First-principles data

rev-vdW-DF2 gives the surface reaction Ir(CH2CHCH2)(CO)3_ads → Ir(CH2CCH2)(CO)3_ads + H_ads on Ir(111) with 5.6 × 10¹⁴ cm⁻² of preadsorbed NH (lateral cell area: 1.61 nm²) (remark: this method missed its lab check on clean surfaces' barriers; the layer has a lower arrangement that the search missed; the layer rearranges into a higher form than its reference, and a lower one may exist; the search may have missed a lower arrangement of the layer) a transition-state energy referenced to the vapor-phase reactant of -2.51 eV and a ΔE_a,app (covered − clean), with gas-phase reference states of 0.96 eV. rev-vdW-DF2 predicts that the reaction Rh(acac)(cod)* → Rh(cyclo[CCH2CH2CHCHCH2CH2CH])(acac)* + H* on Rh(211) precovered with 11.2 B per nm² (1.78 nm² cell, acac: acetylacetonate, cod: 1,5-cyclooctadiene) (remark: this method missed its lab check on clean surfaces' barriers) has a transition-state energy referenced to the vapor-phase reactant of -2.46 eV. RPBE//rev-vdW-DF2 predicts that the reaction Ru(EtCp)(dmpd)* → Ru(dmpd)* + (EtCp)* on Ru(10-15) precovered with 5.9 NH per nm² (1.69 nm² cell, dmpd: 2,4-dimethylpentadienyl) (remark: the barrier may be far too high, as the path may not begin at the reactant's lowest pose; the saddle has no imaginary mode on a rigid slab; the layer rearranges into a higher form than its reference, and a lower one may exist; the search may have missed a lower arrangement of the layer) has a transition-state energy referenced to the vapor-phase reactant of 1.76 eV. optB88-vdW//rev-vdW-DF2 predicts that the reaction HCOOH* → HCOO* + H* on Mo(110) precovered with 2.3 acac per nm² (1.75 nm² cell, acac: acetylacetonate) (remark: the same calculation in rev-vdW-DF2 missed its lab check on clean surfaces' barriers; the layer has a lower arrangement that the search missed; any barrier to entering the layer is left out) has a transition-state energy referenced to the vapor-phase reactant of -0.62 eV.